rhombohedral chromium(III) fluoride(01-12) slab (space group R-3c, rhombohedral), outermost layer half a plane of F, subsurface F and Cr, from the bulk band edges / HSE06 hybrid DFT / electron affinity: 5.29 eV
K2SrNb6Cl18 (space group R-3), (10-11) surface, ending in Cl over 2 Cl, from the bulk band edges / HSE06 hybrid DFT / electron affinity: 3.78 eV
orthorhombic Bi3AsS6(110) slab (space group Cmc21, orthorhombic), outermost layer S, subsurface Bi, from the bulk band edges / HSE06 hybrid DFT / electron affinity: 3.96 eV
Wadsley–Roth Nb9O21(PO4) (space group I-4, tetragonal), (100)-oriented surface, outermost layer half a plane of O, subsurface NbO2, from the bulk band edges / HSE06 hybrid DFT / electron affinity: 4.74 eV
CdCl2-type nickel(II) iodide(0001) slab (space group R-3m, rhombohedral), outermost layer I, subsurface Ni, from the bulk band edges / r²SCAN+U+rVV10 / electron affinity: 4.43 eV
orthorhombic InAlCl4(001) slab (space group Pnma, orthorhombic), outermost layer Cl, subsurface Cl and 2 Cl, from the bulk band edges / r²SCAN+rVV10 / electron affinity: 3.09 eV
Ba2DyNbO6 (space group Fm-3m), (110) surface, ending in 2 O over Ba2DyNbO2, from the bulk band edges / HSE06 hybrid DFT (remark: 4f levels left out) / electron affinity: 2.09 eV
triclinic C8H8DyNO9(110) slab (space group P-1, triclinic), outermost layer O, subsurface 3 H, from the bulk band edges / r²SCAN+rVV10 (remark: 4f levels left out) / electron affinity: 3.33 eV
orthorhombic Dy3InS6(010) slab (space group Pnnm, orthorhombic), outermost layer half a plane of In, subsurface S, from the bulk band edges / HSE06 hybrid DFT (remark: 4f levels left out) / electron affinity: 4.91 eV
tetragonal ZnIn2SnAs4(001) slab (space group I-42m, tetragonal), outermost layer half a plane of In, subsurface 2 As, from the bulk band edges / r²SCAN+rVV10 / electron affinity: 4.40 eV
triclinic BaFe2(PO4)2(001) slab (space group P1, triclinic), outermost layer Fe, subsurface O, from the bulk band edges / HSE06 hybrid DFT / electron affinity: 1.88 eV
tetragonal CsAgO(110) slab (space group I4/mmm, tetragonal), outermost layer 2 Cs, subsurface AgO2, from the bulk band edges / r²SCAN+rVV10 / electron affinity: 1.24 eV
rhombohedral sodium indate(0001) slab (space group R-3m, rhombohedral), outermost layer half a plane of Na, subsurface O, from the bulk band edges / r2SCAN meta-GGA / electron affinity: -0.07 eV
tetragonal MgBeTe2(101) slab (space group I-42d, tetragonal), outermost layer half a plane of Te, subsurface Be, from the bulk band edges / HSE06 hybrid DFT / electron affinity: 3.80 eV
orthorhombic K2PdS2(001) slab (space group Immm, orthorhombic), outermost layer K, subsurface PdS2, from the bulk band edges / r2SCAN meta-GGA / electron affinity: 1.15 eV
orthorhombic Ni(O2)2F2(100) slab (space group Pca21, orthorhombic), outermost layer O, subsurface O and O, from the bulk band edges / r²SCAN+rVV10 / electron affinity: 4.97 eV
CH3NH3AsO2·H2O (space group P21), (100) surface, ending in half a plane of H over half a plane of H, C (out of CN), N (out of CN), half a plane of H, half a plane of H and O, from the bulk band edges / r²SCAN+rVV10 / electron affinity: -0.11 eV
triclinic C10H8N14Zn(001) slab (space group P-1, triclinic), outermost layer H, subsurface N, from the bulk band edges / r²SCAN+rVV10 / electron affinity: 2.66 eV
chalcopyrite beryllium silicon nitride(101) slab (space group I-42d, tetragonal), outermost layer half a plane of N, subsurface Be, N and Si, from the bulk band edges / r2SCAN meta-GGA / electron affinity: 3.94 eV
monoclinic Na3AlS3(10-2) slab (space group P21/c, monoclinic), outermost layer Na, subsurface Na and 2 S, from the bulk band edges / HSE06 hybrid DFT / electron affinity: 0.76 eV
MgV4O10·4H2O (space group P-1), (010) surface, ending in O over O and H, from the bulk band edges / HSE06 hybrid DFT / electron affinity: 3.84 eV
monoclinic Be2Sn2As3P(11-1) slab (space group C2, monoclinic), outermost layer As, subsurface Sn, from the bulk band edges / r2SCAN meta-GGA / electron affinity: 4.19 eV
cubic tin tungstate(100) slab (space group P213, cubic), outermost layer O, subsurface O, from the bulk band edges / r2SCAN meta-GGA / electron affinity: 3.46 eV
triclinic Pb(AsF6)F(101) slab (space group P-1, triclinic), outermost layer F, subsurface Pb and F, from the bulk band edges / r²SCAN+rVV10 / electron affinity: 3.31 eV